compound; symmetry; case; functional; result; experiment
hexagonal WC; P-6m2, hexagonal; -; r²SCAN; "volumetric mass density 15.57 g cm⁻³; signed distance to the hull of all other phases (positive above) -152 meV per atom; density of states at the Fermi level 0.136 per eV per atom"; density = 15.7 g/cm³ (pore-free)
VTiC; I-42d, tetragonal; -; r²SCAN; "modulus of elasticity in shear 113 GPa; E-modulus 288 GPa"; -
HfSc2Se4; Cmmm, orthorhombic; gap: HSE06, wavelength: 248, period: 100, width: 30, height: 225; Meep, on r2SCAN; "polarization extinction ratio (PER) of the wire grid at 248 nm 58.8 dB; wire grid polarizer transmission (248 nm) 27 %"; -
Ga2Cu2Se3S(1 1 -1) surface; C2, monoclinic; -; r²SCAN; surface energy γ 0.44 J m⁻²; -